formula & space group & theory & E_f [eV atom⁻¹] \\
\hline
Hf3O3N2 & Cmcm & r2SCANh & -2.99 \\
BaPdSc4O4(OH)8 & P-1 & r2SCAN+rVV10 & -2.27 \\
BaYbF4 & I41/amd & r²SCAN & -4.07 \\
Sr2Ga2O5 & Pbca & HSE & -2.44 \\